Calculated properties

crystal & symmetry & functional & result & observed \\
\hline
trigonal Br6 Na1 Rb1 Th1 & P3̄1c, #163 & r2SCAN+rVV10 shifted to the HSE06 gap & refractive index at long wavelengths 1.70; electronic permittivity 2.90; refractive index at 589 nm 1.73; birefringence at long wavelengths 0.004; birefringence at 589 nm 0.004; Abbe number 34 & - \\
monoclinic Cd2 Cs2 Se1 Te2 & C2/m, #12 & r2SCAN+rVV10 shifted to the HSE06 gap & refractive index at long wavelengths 2.34; electronic permittivity 5.48; refractive index at 589 nm 2.60; birefringence at long wavelengths 0.091; birefringence at 589 nm 0.200; onset of direct absorption at 1 per μm 2.36 eV & - \\
monoclinic Ag1 Au1 S1 & P2₁/m, #11 & r2SCAN+rVV10 shifted to the HSE06 gap & refractive index at long wavelengths 3.04; electronic permittivity 9.22; refractive index at 589 nm 3.56; birefringence at long wavelengths 0.570; birefringence at 589 nm 1.008; onset of direct absorption at 1 per μm 0.87 eV & - \\
La2AgCuO2Se2 & P-4m2 & r2SCAN shifted to the HSE06 gap & refractive index at long wavelengths 2.56; electronic permittivity 6.56; refractive index at 589 nm 2.76; birefringence at long wavelengths 0.031; birefringence at 589 nm 0.065; onset of direct absorption at 1 per μm 2.42 eV & - \\
triclinic C₁₃H₂₀BrNO₄ & P1̄, #2 & r2SCAN+rVV10 shifted to the HSE06 gap & refractive index at long wavelengths 1.64; electronic permittivity 2.69; refractive index at 589 nm 1.66; birefringence at long wavelengths 0.158; birefringence at 589 nm 0.172; Abbe number 45 & - \\
orthorhombic K1 Tl1 & Cmce, #64 & r2SCAN shifted to the HSE06 gap + spin-orbit coupling & refractive index at long wavelengths 4.63; electronic permittivity 21.4; refractive index at 589 nm 2.30; birefringence at long wavelengths 0.701; birefringence at 589 nm 0.538; onset of direct absorption at 1 per μm 0.46 eV & - \\
orthorhombic O2 Zr1 & Pnma, #62 & r2SCAN shifted to the HSE06 gap & refractive index at long wavelengths 2.09; electronic permittivity 4.37; refractive index at 589 nm 2.13; birefringence at long wavelengths 0.034; birefringence at 589 nm 0.035; Abbe number 42 & O2 Zr1 (baddeleyite, P21/c): size of the birefringence = 0.07 (single crystal, at 589 nm); O2 Zr1 (cubic, Fm-3m): refractive index = 2.1503 (at 643.847 nm, 298 K, yttria-stabilised cubic zirconia); O2 Zr1 (phase not stated): electronic permittivity = 4.8 (from refractive index squared) \\
SrYInBr6 & P-31c & r2SCAN+rVV10 shifted to the HSE06 gap & refractive index at long wavelengths 1.89; electronic permittivity 3.55; refractive index at 589 nm 1.95; birefringence at long wavelengths 0.020; birefringence at 589 nm 0.020; Abbe number 18 & - \\
monoclinic Am1 I2 O8 & P2₁/c, #14 & r2SCAN+rVV10 shifted to the HSE06 gap & refractive index at long wavelengths 2.09; electronic permittivity 4.38; refractive index at 589 nm 2.18; birefringence at long wavelengths 0.145; birefringence at 589 nm 0.181; Abbe number 15 & - \\
hexagonal Ca1 P1 & P6̄m2, #187 & r2SCAN shifted to the HSE06 gap & refractive index at long wavelengths 2.79; electronic permittivity 7.80; refractive index at 589 nm 3.49; birefringence at long wavelengths 0.801; birefringence at 589 nm 1.757; onset of direct absorption at 1 per μm 2.10 eV & - \\
Ba2Cm(BO3)2Cl & P21/m & r2SCAN shifted to the HSE06 gap & refractive index at long wavelengths 1.76; electronic permittivity 3.08; refractive index at 589 nm 1.78; birefringence at long wavelengths 0.062; birefringence at 589 nm 0.065; Abbe number 54 & - \\
rhombohedral Gd2 O12 S3 & R3̄c, #167 & r2SCAN shifted to the HSE06 gap & refractive index at long wavelengths 1.49; electronic permittivity 2.22; refractive index at 589 nm 1.50; birefringence at long wavelengths 0.003; birefringence at 589 nm 0.004; Abbe number 85 & - \\
trigonal Cl14 K6 Tl3 & P3, #143 & r2SCAN+rVV10 shifted to the HSE06 gap & refractive index at long wavelengths 1.82; electronic permittivity 3.32; refractive index at 589 nm 1.85; birefringence at long wavelengths 0.031; birefringence at 589 nm 0.011; onset of direct absorption at 1 per μm 1.14 eV & - \\
monoclinic C₈H₆CaO₅ & P2₁/c, #14 & r2SCAN+rVV10 shifted to the HSE06 gap & refractive index at long wavelengths 1.70; electronic permittivity 2.89; refractive index at 589 nm 1.74; birefringence at long wavelengths 0.164; birefringence at 589 nm 0.189; Abbe number 26 & - \\
monoclinic Mn1 Sb4 Se7 & C2/m, #12 & r2SCAN+rVV10 shifted to the HSE06 gap & refractive index at long wavelengths 4.31; electronic permittivity 18.6; refractive index at 589 nm 4.62; birefringence at long wavelengths 1.045; birefringence at 589 nm 0.743; onset of direct absorption at 1 per μm 0.96 eV & - \\
stannite-type Cu₂FeSnSe₄ & - & r2SCAN shifted to the HSE06 gap & refractive index at long wavelengths 3.34; electronic permittivity 11.1; refractive index at 589 nm 3.25; birefringence at long wavelengths 0.115; birefringence at 589 nm 0.979; onset of direct absorption at 1 per μm 1.07 eV & - \\